Calculated properties

BaCuGa3 (I4mm) / PET-OMat-S (machine-learned potential) / bulk modulus 50 GPa
ordered Mg0.4Zn0.6S0.8Se0.2 (R3m) / PET-OMAD-S (machine-learned potential) / bulk modulus 64 GPa
Rb2AuCl (Fm-3m) / HSEsol / bulk modulus 16 GPa
ScZnGaSi (Pmmm) / MACE-MPA-0 (machine-learned potential) / bulk modulus 88 GPa
Rh3PtGa2 (P2/m) / MACE-MPA-0 (machine-learned potential) / bulk modulus 206 GPa
MoRh2Zn (P4/mmm) / PBEsol / bulk modulus 237 GPa
YGaO3 (R32) / PBEsol / bulk modulus 173 GPa
Ba2SnI6 (C2/m) / rVV10 / bulk modulus 16 GPa
Pt5Cu (P-62m) / PBEsol / bulk modulus 262 GPa
In6GaAlSb8 (R3m) / PBEsol / bulk modulus 45 GPa
La3FeSb (P4mm) / PET-OMat-S (machine-learned potential) / bulk modulus 44 GPa
GaAlNP (R3m) / PET-OMAD-S (machine-learned potential) / bulk modulus 111 GPa